Simulation summary

the gas-phase dissociative ionization e⁻ + YCp → Y⁺ + Cp + 2 e⁻
functional: B2GP-PLYP-D3(BJ)//ωB97X-D3(BJ)
remark: not checked against measurements; a ground state's spin is unsure
thermodynamic threshold energy at 0 K: 10.35 eV

gas-phase dissociative ionization e⁻ + Rh(acac)(C2H4)2 → Rh(acac)(C2H4) + C2H4⁺ + 2 e⁻, acac: acetylacetonato
functional: ωB97M-V//ωB97X-D3(BJ)
remark: not checked against measurements
thermodynamic threshold energy at 0 K: 11.86 eV